DFT results

Within PET-MAD-S 1.6+D3(BJ) (machine-learned potential), Cs3AsS3 (R3m) is found to have a shear modulus (Hill average) of 8.14 GPa, a Young's modulus (Hill average) of 20.97 GPa, an elastic constant C11 of 23.20 GPa, an elastic constant C12 of 7.21 GPa, an elastic constant C13 of 13.69 GPa and an elastic constant C33 of 45.35 GPa.
CdCu2GeTe2Se2 (Fmm2, #42) was studied in PET-MAD-S 1.6 (machine-learned potential), where its shear modulus (Hill average) equals 20.33 GPa, its Young's modulus (Hill average) equals 54.20 GPa, its highest zone-centre vibration of the computed cell equals 233.8 cm⁻¹, its Poisson's ratio (Hill average) equals 0.333, its longitudinal speed of sound in a polycrystal equals 3.733 km/s and its transverse speed of sound in a polycrystal equals 1.869 km/s.